DFT results

- Nb-W compound Nb$_3$W$_{17}$ (R3m): r2SCAN meta-GGA mean atomic volume 16.1 A^3/atom
- Th-Mn-Al compound ThMn$_2$Al$_3$ (P6/mmm): r2SCAN meta-GGA mean atomic volume 18.1 A^3/atom